Calculated properties

reaction of Ta(NH2)I4 with NH3 to form Ta(NH2)2I3 and HI in the gas phase
functional: r2SCAN-D4//ωB97X-D3(BJ)
remark: the same calculation in ωB97M-V missed its lab check on transition metals' reaction enthalpies
H(products) − H(reactants) at 298 K: 29.0 kJ mol⁻¹

beta-silicon carbide, C_Si–C_Si complex, 3C polytype, charge +1, spin 1/2, about Cs symmetry, nucleus: Si with 4 C at 1.87 to 1.90 Å, 1.9 Å from the atom with the most spin, mean of 2 alike
functional: HSE06
∫(ρ↑ − ρ↓) dV over the atom's Voronoi cell: 0.008 electrons
net s-electron spin within the atom's projector augmented-wave sphere: -0.004 electrons
site-projected net spin of p character (PAW sphere): -0.008 electrons
atomic d spin population ρ_d (PAW sphere): 0.010 electrons

tantalum hemicarbide (Ta2C) [P-3m1], K_Ta center
functional: r2SCAN
remark: not checked against measurements
K impurity formation energy, referenced to bulk K and bulk Ta: 7.76 eV

amorphous Ga-Zn-O with Ga:Zn = 2:1, 96 O atoms, sample 8, generated by quenching, no defect introduced
functional: HSE06 on r2SCAN geometries
remark: such values missed their lab check; a learned potential made the glass
mean absolute ¹⁷O quadrupolar coupling constant C_Q over all sites: 5.01 MHz
site-averaged magnitude of the ¹⁷O NMR quadrupolar coupling C_Q (87 sites with 3 metal atoms in the first coordination shell): 5.23 MHz
site-averaged magnitude of the ¹⁷O NMR quadrupolar coupling C_Q (7 sites with 4 metal atoms in the first coordination shell): 2.62 MHz

amorphous Ga-Zn-O with Ga:Zn = 1:2, O atom (of a hydroxyl; neighbours Ga at 1.90 Å (which has 4 O), Ga at 2.24 Å (5 O), Zn at 2.28 Å (4 O); H at 0.979 Å; 0.98 Å from the defect) at interstitial H (charge +1; as a hydroxyl; nearest metals Ga at 2.4 Å, Zn at 2.5 Å, Zn at 2.5 Å, Zn at 2.7 Å and Zn at 2.7 Å)
functional: LAK ΔSCF on r2SCAN geometries
remark: a learned potential made the glass; includes a lasting rearrangement of the glass; without the cell's charged background, about 0.2 eV higher per unit of positive charge
ΔBE(O 1s) relative to the O mean in the defect-free film: 1.50 eV

inward diffusion of F at the Si/Ti-terminated C54-TiSi2(131) surface, axes a < b < c, the most weakly bound atom of an adsorbed layer of 5.4 F atoms/nm² (4 per cell), with the others left on the surface, from its most stable site on the surface to that up to 2.15 Å deep
functional: BEEF-vdW + harmonic transition-state theory on rescaled rev-vdW-DF2 geometries and vibrations
remark: not checked against measurements; the saddle leads to a state with a displaced host atom
log10 k (k in s⁻¹) at 200 °C: -15.7
log10 k (k in s⁻¹) at 300 °C: -10.8
log10 k (k in s⁻¹) at 400 °C: -7.3

bare rutile TiO2(110), ordered monolayer of the thiol C2H6S (R-SH → RS* + H*, R = ethyl, H* on a surface anion), 5.23 molecules per nm², 2 per cell
functional: rev-vdW-DF2
remark: this kind of calculation missed its lab check; sensitive to the slab's thickness; such changes were mostly too negative; not every molecule is bonded to the surface; protons moved, so the layer isn't quite the equation's product
coating-induced work function change Δφ from the vacuum level shift under flat-band conditions: -0.32 eV

bare TiN(100), O atom (in OS; bonded to S, and to Ti of the surface) of reacted SOCl2 (split into OS (on Ti) and 2 × Cl (on Ti)), coverage 0.86 per nm²
functional: r2SCAN on r2SCAN+rVV10 geometries
remark: other products may be lower
Bader atomic charge q(O) in the electronic ground state: -1.10 e
final-state partial charge on O from Bader analysis, including the charge of the core hole: -0.73 e
adsorbate Bader electron gain in the core-hole state (overstates charge transfer): 0.75

SiH3N(CH3)2 adsorbed on the Si-terminated NbSi2(10-12) surface pre-covered by 9.1 Cl nm⁻², supercell area of 1.53 nm²
functional: optB88-vdW//rev-vdW-DF2
remark: the layer has a lower arrangement that the search missed; the search may have missed a lower arrangement of the layer; may include a further rebuilding of the surface; a rough estimate, and no saddle; the path's top lies elsewhere
molecular penetration barrier of the covering layer, gas-phase reference: 0.41 eV

BiSbTe3 [P2/m], interstitial Pt, an ordered alloy
functional: r2SCAN+rVV10 with HSE06 band edges
remark: a lower state may be missing; a further charge may be stable; this method missed its lab check
only stable charge state q: 0.00 e

F⁻-induced Si–O bond scission in the SiO2 model cluster Si(OH)2F-OSiH3 in water, 2 extra explicit H2O, [etchant] = 1 M, associative pathway
functional: ωB97M-V/SMD//B3LYP-D4
remark: this method missed its lab check; the change with temperature is unreliable
largest free energy barrier at 80 °C measured from the reactants or any preceding minimum: 55.0 kJ mol⁻¹
log10 of the Eyring rate constant per bond (s⁻¹) at 80 °C and 1 M etchant: 4.7

alpha-Al2O3 [R-3c], Ca on Al's site next to Zr on Al's site, charge +1, spin 1/2, about C1 symmetry, nucleus: Al with 6 O at 1.85 to 1.98 Å, 1.87 Å from the atom with the most spin
functional: HSE06
remark: the isotropic part lacks core polarization
isotropic ²⁷Al HFCC: -11.6 MHz
axial part b of the aluminum-27 hyperfine interaction (A∥ = A_iso + 2b): 0.76 MHz

polar orthorhombic (Pca21) ZrO2 with Al on 6.25% of the cation sites and W on 3.12% of the cation sites, stress-free, one quasi-random Zr29Al2WO64 cell, uniform polarization reversal through the tetragonal structure
functional: LDA
remark: the same calculation in r2SCAN+rVV10 missed its lab check; the tetragonal structure is distorted; real films switch at far lower fields
theoretical intrinsic coercivity from the steepest slope of the polarization-reversal path, forward: 7.4 MV/cm
intrinsic coercive field from the maximum slope of the switching path, backward: 7.5 MV/cm

H3O⁺-assisted hydrolytic cleavage of the Ge–O linkage of Ge(OH)3-OSiH3 (a molecular model of SiGe oxide) in water, 1 extra explicit H2O, 1 M etchant, associative mechanism
functional: ωB97M-V/SMD//B3LYP-D4
remark: this method missed its lab check; the change with temperature is unreliable; with so few waters the barrier may be far off
largest free energy barrier at 80 °C measured from the reactants or any preceding minimum: 67.5 kJ mol⁻¹
log10 of the Eyring rate constant per bond (s⁻¹) at 80 °C and 1 M etchant: 2.9
largest free energy barrier at 160 °C measured from the reactants or any preceding minimum: 81.5 kJ mol⁻¹
log10 of the Eyring rate constant per bond (s⁻¹) at 160 °C and 1 M etchant: 3.1

CH3CH2CH3 adsorbed on Al/Cu-terminated η2-CuAl(001) (axes b < c < a)
functional: optB88-vdW//rev-vdW-DF2
remark: the same calculation in rev-vdW-DF2 missed its lab check
binding energy to the surface (negative if bound): -0.38 eV
formation energy with CH4(g) and H2(g) as reference states: 0.96 eV

OH on CO-precovered Ir(111) (3.9 CO/nm²), supercell area of 1.03 nm²
functional: rev-vdW-DF2
remark: this method missed its lab check on clean surfaces
formation energy with H2O(g) and H2(g) as reference states: 0.27 eV
adsorption energy relative to that on the clean surface (positive = destabilized): 0.07 eV

reaction Al(CH3)2Cl* → Al(CH3)Cl* + CH3* on Al/Ni-terminated NiAl(110) precovered with 3.0 (EtCp) per nm², supercell area of 1.64 nm²
functional: RPBE//rev-vdW-DF2
remark: it binds differently on the clean surface; the clean surface's cell may differ in width
ΔE_a,app (covered − clean), with gas-phase reference states: 1.62 eV

N2O* on Mo(110) at an EtCp precoverage of 2.3 nm⁻², supercell area of 1.75 nm²
functional: RPBE//rev-vdW-DF2
remark: the same calculation in rev-vdW-DF2 missed its lab check on clean surfaces; an adsorbed state may be short-lived; it may split as it lands
binding energy to the surface (negative if bound): -1.70 eV

β-silicon nitride, Si_N–Ti_Si complex, charge +1, on the N site with 3 Si at 1.73 Å, atom: Ti with 4 N at 1.86 to 2.50 Å and 1 Si at 2.43 Å, part of the defect
functional: r2SCAN ΔSCF
remark: such values missed their lab check, which had only other elements
initial-state Ti 2p binding-energy shift with respect to the Ti_Si defect with charge 0: -0.15 eV

H2 adsorbed on Ru(0001) precovered with 3.1 Me-amd per nm², 1.59 nm² cell, Me-amd: N,N'-dimethylacetamidinate
functional: rev-vdW-DF2
remark: an adsorbed state may be short-lived
d_min(H–Ru), adsorbate H to surface Ru: 1.72 Å
H–H bond length in the adsorbate: 0.93 Å

indium phosphide (InP) [F-43m], non-dissociated screw dislocation, Burgers vector 1/2⟨110⟩, line along ⟨110⟩, core structure: glide set, reconstructed with a double period, dipole array with cores 20 Å apart
functional: dielectric-dependent r2SCAN hybrid on r2SCAN geometries
remark: the same calculation in r2SCAN missed its lab check; the lowest core is split in two, so its energy depends on the cell
core energy relative to the lowest-energy core structure in r2SCAN: 0.014 eV/Å

transformation of surface-bound Hf(NH3)I into surface-bound Hf(NH2)(HI) on the hafnium/nitrogen-terminated (100) face of HfN
functional: harmonic transition-state theory on rev-vdW-DF2
remark: this method missed its lab check on barriers; probably too high; only an estimate, as no saddle converged; a reactant or product has no intact minimum
log10 of the forward rate coefficient in s⁻¹ at 200 °C: 4.4
log10 of the forward rate coefficient in s⁻¹ at 300 °C: 5.8
log10 of the forward rate coefficient in s⁻¹ at 400 °C: 6.8

short-circuited Mo(110)/Hf0.5Zr0.5O2(001)/Mo(110) capacitor with a polar Pca2_1 film, 8-cation-layer film, cation-ordered, strained bcc Mo electrodes matching the film, abrupt single domain, cubic fluorite taken as zero polarization, Al in place of Mo in the top electrode's first plane, the top interface at the head of P
functional: LDA on r2SCAN+rVV10 geometries
remark: the same calculation in HSE06 missed its lab check
electron Schottky barrier height with polarization pointing away from the interface: 1.17 eV
electron barrier Φ_e at the interface with positive bound polarization charge: 0.39 eV
hole Schottky barrier height with polarization pointing away from the interface: 2.80 eV
p-type SBH (polarization into the interface): 3.58 eV

first saddle point along the Si–O bond-breaking path for Si(OSiH3)F2-OSiH3 (SiO2 cluster model) + F⁻ in water, 4 further explicit waters, etchant at 1 mol/L, associative path; at this point: Si-F forms
functional: ωB97M-V/SMD//B3LYP-D4
Wiberg bond index (WBI) for the Si-O bond to the departing group: 0.75
IAO charge on the central Si atom: 2.03 e
charge of the departing O atom in the intrinsic atomic orbital basis: -1.01 e
Wiberg index of the developing Si···F bond: 0.15

second intermediate in the aqueous cleavage of the Si-O bond of Si(OSiH3)F2-OSiH3 (a cluster model of SiO2) by acid hydrolysis with H3O⁺, 4 further explicit waters, etchant at 1 mol/L, associative path; at this point: adduct
functional: B3LYP-D4/C-PCM
distance between the central Si and the leaving O: 1.867 Å

aqueous conversion of [Au(C2H7NO)2(H2O)]³⁺ (square planar, singlet, ligand bound by 1 alcohol OH and 2 amine N, protonated at alcohol O and coordinated alcohol O) to [Au(C2H7NO)2(H2O)2]³⁺ (square planar, singlet, ligand bound by 2 amine N, protonated at alcohol O ×2), balanced by liquid water; ligand, in any protonation state: ethanolamine
functional: LC-ωPBE-D3(BJ)/SMD//B3LYP-D4 with no outer waters
remark: not checked against measurements
ΔG°(25 °C): 7.0 kJ mol⁻¹

rutile SnO2 [P42/mnm], N on O's site next to N on O's site, charge +2, spin 1, about C1 symmetry, nucleus: Sn with 5 O at 2.01 to 2.08 Å and 1 N at 2.24 Å, 2.93 Å from the atom with the most spin
functional: r2SCAN on HSE06 geometries
∫(ρ↑ − ρ↓) dV over the atom's Voronoi cell: 0.042 electrons

ScAl7N8 [Cm], Cd_Al center, ordered alloy, Wyckoff position 2a, coordinated by 4 N at an average distance of 1.91 Å
functional: DD-RSH-CAM
remark: this method missed its lab check on levels
zero-phonon line for electron capture in charge state 0: 4.59 eV
Franck–Condon shift for electron capture at charge 0: 0.57 eV
average phonon energy for electron capture in charge state 0: 75 meV
lower bound to the Huang-Rhys S factor for electron capture at a centre in charge state 0: 7.7
classical barrier for nonradiative electron capture in the 0 charge state: 7.01 eV
photoluminescence peak energy for radiative recombination of a conduction-band electron with the defect in charge state 0: 4.02 eV

h-BN [P63/mmc], interstitial H, net spin 1 μB at charge 0 and 0 μB at charge -1
functional: DD-r2SCAN
remark: one charge is never the lowest (negative U)
configuration-coordinate difference ΔQ between the q = 0 and q = -1 equilibrium geometries: 1.54 amu^½ Å
max. atomic displacement, 0/-1: 0.21 Å

the gas-phase ligand exchange MoH(O)2I + SiH4 → MoH2(O)2 + SiH3I
functional: transition-state theory with Eckart tunneling on r2SCAN-D4//ωB97X-D3(BJ)
remark: not checked against measurements
decadic logarithm of the reaction rate constant in cm³ per molecule per second at 100 °C in the high-pressure limit: -24.9
decadic logarithm of the reaction rate constant in cm³ per molecule per second at 200 °C in the high-pressure limit: -22.4
decadic logarithm of the reaction rate constant in cm³ per molecule per second at 300 °C in the high-pressure limit: -20.8
decadic logarithm of the reaction rate constant in cm³ per molecule per second at 400 °C in the high-pressure limit: -19.6

atomic H adsorbed on Rh(211) precovered with 1.7 (MeCp) per nm², 1.78 nm² cell
functional: optB88-vdW//rev-vdW-DF2
remark: the same calculation in rev-vdW-DF2 missed its lab check on clean surfaces; the layer has a lower arrangement that the search missed
formation energy E_f with respect to gaseous H2: -0.57 eV

bare NiSi(010), in the setting Pnma, whose b is the shortest axis, C atom (bonded to 2 H, N and C; one of 6 alike) of intact adsorbed Ta(NtBu)(NEt2)3, coverage 0.44 per nm²
functional: PBEsol ΔSCF on r2SCAN+rVV10 geometries
remark: not checked against measurements; the thin slab distorts; the surface is metastable, as it has a lower form
core-level C 1s binding-energy shift (relative to C bonded to 2 H, N and C in gaseous Ta(NtBu)(NEt2)3, a mean over 6 such atoms, after adding the adsorbate-free surface's work function): 0.15 eV